Simulation summary

1. α-cristobalite SiO₂(101) at a single-silanol coverage of 4.9 groups/nm², etch step (*O)3ZrF + HF(g) → (*O)2ZrF2···*OH (HF adding across the Zr-O back bond; Zr in place of the reacting Si atom), computational cell spanning 1.63 nm² in the surface plane: transition-state theory on r2SCAN+rVV10 (remark: this method missed its lab check on barriers; a lower adsorbed state, with the proton already passed, may exist; a lower path may exist) log10(k/s⁻¹) for barrier crossing from the adsorbed state at 25 °C 6.8, log10(k/s⁻¹) for barrier crossing from the adsorbed state at 250 °C 9.5, log10(k/s⁻¹) for barrier crossing from the adsorbed state at 600 °C 10.9
2. HF-mediated In–N bond scission in the InN model cluster In(OH)F(H₂O)-NHIn(OH)₂(H₂O) in water, microsolvated by 3 extra waters, 1 mol/L etchant, metal binds the entering ligand first: ωB97M-V/C-PCM//B3LYP-D4 (remark: this method missed its lab check; the metal has fewer neighbors than in many solids, so may react far more easily than its film; the metal may hold too few waters; ωB97M-V's barriers on metals are below measured ones; forms with a further bridge, which can be much lower, were left out) ΔG‡ at 25 °C (maximum rise in G from the reactants or any prior minimum) 55.9 kJ mol⁻¹, log10 of the Eyring rate constant per bond (s⁻¹) at 25 °C and 1 M etchant 3.0
3. zinc-blende AlAs (F-43m), interstitial C: r2SCAN shortest C–As bond length, q = +1 1.81 Å, shortest C–As bond length, q = 0 1.86 Å, shortest C–Al bond length, q = -1 1.95 Å, shortest C–Al bond length, q = -2 1.91 Å
4. amorphous indium gallium zinc oxide with an atomic ratio of In:Ga:Zn = 1:2:1, H atom (neighbours In at 1.79 Å (which has 5 O), Ga at 2.02 Å (5 O), Zn at 2.04 Å (4 O); nearest O at 2.37 and 2.41 Å) at an O vacancy holding one H (charge 0; as H on metal; the missing O was bonded to 1 In and 2 Ga; nearest metals In at 1.5 Å, Ga at 1.8 Å, Zn at 2.3 Å, Ga at 2.8 Å and Zn at 3.7 Å): r2SCAN (remark: a learned potential made the glass; this form is never the stable one in HSE06) s-orbital spin population in the atom's PAW sphere 0.006 electrons
5. gaseous [(LiI)2]⁻, doublet, rearranged, anion of: lithium iodide dimer: ωB97X-D3(BJ) zero-point energy correction 0.079 eV
6. rutile GeO2 (P42/mnm), interstitial Ru: G0W0 from r2SCAN + r2SCAN relaxation energies (remark: a lower state may be missing; less sure for a partly filled d or f shell; an unsure finite-size correction; the host's gap may be too narrow; not converged with the cell's size; not checked against measurements) (+3/+2) level relative to the valence band maximum 1.56 eV
7. wurtzite gallium(III) nitride (No. 186), fluorine substituting for nitrogen (F_N), +2 charge state, 1 × 10²⁰ defects per cm³, excluding scattering by free carriers, isotropic average: PBEsol (partly with r2SCAN force constants) + T-matrix and Boltzmann transport (remark: the same calculation in r2SCAN missed its lab check on dopants that give free carriers; the defect's scattering is probably a little low) κ_lat(200 K) 174 W m⁻¹ K⁻¹, κ_lat(400 K) 86.1 W m⁻¹ K⁻¹, κ_lat(600 K) 59.9 W m⁻¹ K⁻¹
8. wurtzite AlN with Y on 41.7% of the cation sites, stress-free, one quasi-random Al28Y20N48 cell, single domain: LDA (remark: the same calculation in r2SCAN+rVV10 missed its lab check) 33 component of the piezoelectric strain tensor d 31.6 pm/V, 31 component of the piezoelectric strain tensor d -13.3 pm/V, 15 component of the piezoelectric strain tensor d -6.1 pm/V, thin-film piezoelectric coefficient d33,f along c, substrate-clamped 13.38 pm/V
9. Ta-substituted ZnO (P63mc, Zn-site dopant fraction 2.78%, dopant concentration 1.2×10²¹ cm⁻³), neutral dopants in a periodic supercell, lattice constants fixed at the undoped r2SCAN values, 3m site symmetry, without SOC: HSE06 on r2SCAN geometries (remark: not checked against measurements; its carriers are neither clearly free nor bound) mean energy of the second-lowest Ta d level in the conduction band (above the valence band edge) 5.56 eV, bottom of the second-lowest Ta d level in the conduction band (above the valence band edge) 5.43 eV, top of the second-lowest Ta d level in the conduction band (above the valence band edge) 5.78 eV, filling of the second-lowest Ta d level in the conduction band 0.0 %, share on Ta of the second-lowest Ta d level in the conduction band 35 %
10. Ge–H bond oxidation in GeH(GeH₃)₂-H (Ge cluster model) by aqueous HO₂⁻, extra explicit H2O: 2, etchant: 1 mol/L, mechanism: one-step oxidation: PBE0-D3(BJ)/SMD//B3LYP-D4 (remark: this method missed its lab check; the change with temperature is unreliable; B3LYP-D4 and ωB97M-V disagree, so the saddle may be misplaced; ωB97M-V's barriers for Ge and SiGe are far above those from measured etch rates) log10 of the Eyring rate constant per bond (s⁻¹) at 80 °C and 1 M etchant -5.5
11. 0.25 ML O(hcp)/Ru(0001) in the (2×2) phase, reaction BuSH → SBu* + H* (by S-H scission, on the surface's metal atoms; BuSH = butanethiol), cell footprint 1.01 nm²: rev-vdW-DF2//r2SCAN+rVV10 (remark: r2SCAN+rVV10 missed its lab check on barriers) activation energy Ea referenced to the adsorbed state 0.57 eV, ΔE‡ relative to the separated reactants -1.10 eV
12. the gas-phase dissociation CrO2(OH)2 → CrO(OH)2 + O: PBE0-D3(BJ)//ωB97X-D3(BJ) (remark: not checked against measurements; the double hybrid and the other functionals disagree) bond dissociation energy D_0 4.00 eV
13. the gas-phase ion-pair formation e⁻ + MoCl2 → MoCl⁺ + Cl⁻ + e⁻: ωB97M-V//ωB97X-D3(BJ) (remark: not checked against measurements) thermodynamic energy threshold E_thr at 0 K 8.35 eV
14. interstitial H in amorphous Ga-Zn-O with an Ga/Zn atomic ratio of 5/1, Δμ = 0 relative to ½H₂, EF = CBM, sample 1 with 174 atoms: HSE06 (relaxed in HSE06) (remark: a learned potential made the glass; not checked against measurements) formation energy at the most stable site in charge state +1 -0.54 eV, lowest formation energy over sites at charge -1, considering only hydride configurations at -1 0.29 eV
15. clean (101) surface of anatase TiO₂, etch step NF3(g) → F (on 1 Ti) + F (on 2 Ti) + NF (on 1 O), which frees NOF (NF3 breaking its N-F bond), simulation cell with a 1.16 nm² cross-section parallel to the surface: transition-state theory on HSE06-D3(BJ)//r2SCAN+rVV10 (remark: not checked against measurements) log10(rate/s⁻¹) per free site, from the gas at 1 Torr and 25 °C -11.4, log10(rate/s⁻¹) per free site, from the gas at 1 Torr and 250 °C -5.8, log10(rate/s⁻¹) per free site, from the gas at 1 Torr and 600 °C -2.6, log10(k/s⁻¹) from the adsorbed state at 25 °C -5.4, log10(k/s⁻¹) from the adsorbed state at 250 °C 2.2, log10(k/s⁻¹) from the adsorbed state at 600 °C 6.3
16. clean (111) facet of Cu, reaction HfCp(NMe2)3 → C11H22HfN3* + H* (by C-H scission; HfCp(NMe2)3 = (cyclopentadienyl)tris(dimethylamido)hafnium) at a full inhibitor layer of trichloro(propyl)silane (bound by Si(nPr)Cl3 → SiC3H7Cl2* + Cl*; 2.0 per nm²), supercell area 1.48 nm², p_gas = 10 Pa: transition-state theory on optB88-vdW//r2SCAN+rVV10 (remark: not checked against measurements; a product has no bond to the surface, and might desorb; assumes that the H is carried off; the inhibitors move aside, over an unknown barrier; with estimated vibrations) log10 of net reaction events per site per second at 150 °C, disregarding competing reactions 2.0, log10 of net reaction events per site per second at 250 °C, disregarding competing reactions 1.1, log10 of net reaction events per site per second at 350 °C, disregarding competing reactions 0.5
17. amorphous indium gallium zinc oxide with an atomic ratio of In:Ga:Zn = 1:1:4, O atom (neighbours Zn at 1.95 Å (which has 4 O), Zn at 1.97 Å (4 O), Zn at 1.99 Å (2 O), Zn at 2.01 Å (3 O); 2.48 Å from the defect) at an O vacancy holding one H (charge -1; as H on metal; the missing O was bonded to 1 In and 3 Zn; nearest metals Zn at 1.6 Å, Zn at 1.8 Å, In at 2.0 Å, Zn at 2.1 Å and Zn at 3.5 Å): r2SCAN (remark: such values missed their lab check; a learned potential made the glass; it may ionize in a larger cell; metals trap two of the electrons, and in HSE06 such forms are almost never as stable as charge +1) ¹⁷O quadrupolar coupling constant C_Q -2.46 MHz, EFG asymmetry parameter η 0.57
18. Rh (Fm-3m), randomly placed Al atoms on Rh sites, 12.0 per 100 lattice sites: r2SCAN on PBEsol geometries DOS at EF 1.1 states/(eV atom)
19. gas-phase ion-pair formation e⁻ + AcOnBu → CH3CH2CH2CH2O⁻ + CH3CO⁺ + e⁻, parent molecule: butyl acetate: PBE0-D3(BJ)//ωB97X-D3(BJ) (remark: not checked against measurements) thermodynamic energy threshold E_thr at 0 K 9.58 eV
20. gaseous GaHFCl, name: chlorofluorohydridogallium: r2SCAN-D4//ωB97X-D3(BJ) (remark: this method's mean absolute error is over its lab check's limit) vertical IP 11.68 eV
21. gas-phase reaction Pb(NEt2)2 → PbH(NEt2) + EtN=CHMe: ωB97M(2)//PBE0-D3(BJ) (remark: not checked against measurements) reaction enthalpy at 298 K 85.4 kJ mol⁻¹
22. amorphous InGaZnO4 (cooled at 3 K/ps), O atom (bonded to 3 Ga; 3.20 Å from the defect) at an O vacancy (charge 0; the missing O was bonded to 2 In and 1 Zn; nearest metals In at 1.8 Å, In at 1.9 Å, Zn at 2.0 Å, Ga at 3.0 Å and Zn at 3.4 Å): r2SCAN (remark: not checked against measurements; a learned potential made the glass; with the core hole its sign may differ) initial-state O 1s core-level binding energy shift relative to the O average in the defect-free film 1.24 eV, ΔEB(O 1s, initial state) with respect to the same site in the defect-free cell 0.25 eV
23. gas-phase reaction ZnH(OtBu) → ZnH + OtBu: PBE0-D3(BJ) (remark: not checked against measurements) reaction enthalpy for bond cleavage at 298 K 353.0 kJ mol⁻¹, ΔrS(298 K, 1 bar) 152 J/(mol K)
24. ruthenium monoaluminide (No. 221), copper substituting for ruthenium (Cu_Ru): RPBE + defect scattering theory (remark: not checked against measurements) dρ_0/dc (c → 0) 3.70 μΩ cm per at.%